DFT results

1. Ni(EtCp)2 adsorbed on Ni/Si-terminated NiSi(111) precovered with 3.9 CH3 per nm², surface cell area 1.54 nm²: r2SCAN+rVV10//rev-vdW-DF2 (remark: the same calculation in rev-vdW-DF2 missed its lab check on clean surfaces) surface binding energy of the adsorbate, E_b (negative if bound) -1.36 eV, ΔE_ads relative to the clean surface (positive = weaker adsorption) 0.66 eV
2. EtSH/InAs(110) (clean surface), molecular adsorption, coverage 0.64 nm⁻²: r2SCAN+rVV10 (remark: this method missed its lab check) adsorption energy, negative when adsorption is favourable -0.98 eV
3. CO₂/θ-TaN(0001) with a full monolayer of NH on the next-layer N positions, molecular adsorption, coverage 1.12 nm⁻²: r2SCAN+rVV10 (remark: not checked against measurements; an idealized termination) adsorption energy, negative when adsorption is favourable -0.20 eV
4. MoOCl₃ on Mo(110) with 10.7 preadsorbed CO per nm², surface cell area 1.12 nm²: rev-vdW-DF2 (remark: this method missed its lab check on clean surfaces; an adsorbed state may be short-lived; it may split as it lands) surface binding energy of the adsorbate, E_b (negative if bound) -1.04 eV, ΔE_ads relative to the clean surface (positive = weaker adsorption) 4.32 eV
5. SiH₄ on Ru(10-15) in the presence of preadsorbed acac (1.8 ligands/nm²), 1.69 nm² cell, acac: acetylacetonate: rev-vdW-DF2 (remark: this method missed its lab check on clean surfaces; an adsorbed state may be short-lived; it may split as it lands) surface binding energy of the adsorbate, E_b (negative if bound) -3.14 eV
6. Mo(CO)6 adsorbed on fluorinated rutile TiO2(110), with 5.2 terminal F and 5.2 bridging F per nm², coverage 0.87 per nm², intact: rev-vdW-DF2//r2SCAN+rVV10 (remark: not checked against measurements; the gap nearly closes, so it's sensitive to the cell and method; depends on the slab's thickness; the surface is metastable, as it has a lower form) adsorption energy, negative when adsorption is favourable -0.37 eV
7. SiHCl3 adsorbed on Co/Si-terminated CoSi(100) precovered with 1.3 iPr-amd per nm², 1.56 nm² cell, iPr-amd: N,N'-diisopropylacetamidinate: optB88-vdW//rev-vdW-DF2 (remark: the same calculation in rev-vdW-DF2 missed its lab check on clean surfaces) surface binding energy of the adsorbate, E_b (negative if bound) -0.62 eV
8. CF₃ adsorbed on H-terminated Si(111), with one H on each top Si atom, molecular adsorption, coverage 0.87 nm⁻²: rev-vdW-DF2//r2SCAN+rVV10 (remark: not checked against measurements; at best metastable, as a reacted form is lower in r2SCAN+rVV10; a bond of the surface opens) adsorption energy, negative when adsorption is favourable -0.44 eV
9. SiHCl₃ on an otherwise clean Pd(111) surface, molecular adsorption, coverage 0.95 nm⁻²: rev-vdW-DF2 (remark: the same calculation in r2SCAN+rVV10 missed its lab check; at best metastable, as a reacted form is lower in r2SCAN+rVV10) adsorption energy, negative when adsorption is favourable -0.61 eV
10. TiCl₄ adsorbed on the I-precovered Si-terminated C54-TiSi₂(111) surface (5.9 I/nm²), surface cell area 1.36 nm²: optB88-vdW//rev-vdW-DF2 (remark: the same calculation in rev-vdW-DF2 missed its lab check on clean surfaces; the layer has a lower arrangement that the search missed) surface binding energy of the adsorbate, E_b (negative if bound) -0.61 eV
11. SiCl₄ adsorbed on the CH₂CHCH₂-precovered Si-terminated NiSi₂(111) surface (5.2 CH₂CHCH₂/nm²), surface cell area 1.15 nm²: RPBE//rev-vdW-DF2 (remark: the same calculation in rev-vdW-DF2 missed its lab check on clean surfaces; the surface itself rearranges; the layer has a lower arrangement that the search missed; the search may have missed a lower arrangement of the layer) surface binding energy of the adsorbate, E_b (negative if bound) 0.56 eV, ΔE_ads relative to the clean surface (positive = weaker adsorption) 0.33 eV
12. O3 adsorbed on α-cristobalite SiO2(101) with 4.9 Si-H per nm², coverage 0.61 per nm², intact: rev-vdW-DF2//r2SCAN+rVV10 (remark: not checked against measurements; at best metastable, as a reacted form is lower in r2SCAN+rVV10) adsorption energy, negative when adsorption is favourable -0.17 eV